Simulation summary

* NdSmO2Cl2 (No. 99): r²SCAN distance to the next valence band 0.00 eV
* YSc5P6 (No. 12): r²SCAN permittivity at 633 nm (ε1) 8.1, permittivity at 633 nm (ε2) 13
* YO (No. 59): r²SCAN electron density of states mass 5.5 m_e, effective density of conduction states at 300 K 3.3e+20 per cm³, distance to the next conduction band of its spin 0.39 eV, hole mass 1.7 m_e, hole density of states mass 3.2 m_e, effective density of valence states at 300 K 1.5e+20 per cm³
* Rb3Na2US6 (C2/m): r2SCAN+rVV10 energy of formation -1.34 eV/atom
* Sr2CuNSe (P4/mmm): r²SCAN quadrupole coupling size (Cu) 50.6 MHz, highest NQR line (Cu) 25.3 MHz, field gradient Vzz (N) 4.42 ×10²¹ V/m², field gradient's asymmetry (N) 0.00, quadrupole coupling size (N) 2.18 MHz, highest NQR line (N) 1.64 MHz
* C22H42 (P-1): r2SCAN+rVV10 shifted to the HSE06 gap onset of direct absorption at 1 per μm 5.87 eV, calculated onset above band gap 0.12 eV, onset of direct absorption at 10 per μm 5.90 eV, direct absorption at 589 nm 0.00 per μm, efficiency of an ideal solar cell 0.5 μm thick by direct absorption 0.0 %
* Ba2Ru2Si2C (No. 12): r²SCAN electrons per atom (filled shells, C 2p) 3.1, band centre from the Fermi level (filled shells, C 2p) -3.75 eV
* CaIn2Sn2 (Cmcm), 119Sn Mössbauer spectrum: r²SCAN mean isomer shift against CaSnO3 or SnO2 2.59 mm/s